First-principles data

Calculations on the reaction W((CH3)3CN)2(N(CH3)2)2* → W((CH3)3CN)2(CH3NCH2)(N(CH3)2)* + H* on Si-terminated tetragonal WSi2(112) with rev-vdW-DF2 (remark: this method missed its lab check) yield a TS energy vs. gas-phase reactant of -1.39 eV. Calculations on SiF₂I₂* → SiFI₂* + F* on the Si/Ti-terminated C54-TiSi₂(131) surface (lattice parameters a < b < c) with RPBE//rev-vdW-DF2 (remark: it probably has a faster way to split; only an estimate, as no saddle converged; a reactant or product has no intact minimum) yield a TS energy vs. gas-phase reactant of 0.06 eV. With RPBE//rev-vdW-DF2, we obtain for CO* elimination from Ir(acac)(CO)₂* to Ir(acac)(CO)* on Ir(111) precovered by 11.2 Al per nm² (1.61 nm² cell, acac: acetylacetonate) (remark: the surface itself rearranges; the search may have missed a lower arrangement of the layer; a lower path, on which other bonds change too, may exist; DFT didn't follow the whole path) a TS energy vs. gas-phase reactant of -1.32 eV. With r²SCAN+rVV10//rev-vdW-DF2, we obtain for *HCOOH → *CHOH + *O on Mo(321) predosed with bromine to 6.3 atoms nm⁻² (supercell area of 1.11 nm²) (remark: the same calculation in rev-vdW-DF2 missed its lab check on clean surfaces' barriers; any barrier to entering the layer is left out) a TS energy vs. gas-phase reactant of -0.80 eV.